Calculated properties

crystal  space group  case  functional  result
ZrOSe  P213  -  DFT-r2SCAN  cell volume per atom 16.6 Å³ per atom
wittichenite BiCu3S3  -  element: Cu, temperature: 600, vacancies: 0  PET-MAD corrected by r2SCAN, by classical dynamics  log₁₀ D*_Cu (600 K, perfect crystal, value or upper limit) -5.77 log₁₀ of cm²/s; log₁₀ of the MD-simulated 600 K Cu ionic conductivity σ (defect-free lattice, DFT-corrected machine-learning potential, may be an upper limit) -0.78 S/cm; Cu diffusion activation energy Ea (pristine crystal, MD with a DFT-corrected MLIP) 0.33 eV
lithium gold niobium oxide Li60AuNb11O60  No. 10  -  DFT-HSE06  theoretical band-gap energy 3.33 eV
Y2SbO2  I4/mmm  -  DFT-r2SCAN  shear elastic modulus 36 GPa; modulus of elasticity in tension 95 GPa
tantalum nickel arsenide TaNiAs  No. 62  (110)-oriented surface, spin polarization neglected  DFT-r2SCAN  vacuum work function 4.83 eV
sodium mercury chloride Na2HgCl4  No. 227  -  r2SCAN+rVV10  bulk modulus 30 GPa
SiAs2O5  No. 57  -  HSEsol  theoretical smallest direct gap 5.35 eV; theoretical Eg^SOC 5.17 eV; density ρ 3.34 g/cm^3; decomposition energy (negative if stable) 34 meV atom⁻¹
yttrium ruthenium phosphide YRu2P2  No. 139  (001)-oriented surface  DFT-r2SCAN  surface energy 1.23 J m⁻²